Computed values

r²SCAN+rVV10 run on GdIIn [No. 164] finished: net magnetic moment = 0.0 μB/atom
GGA-PBE run on CoAsS [Pca21] finished: net magnetic moment = 0.0 μB/atom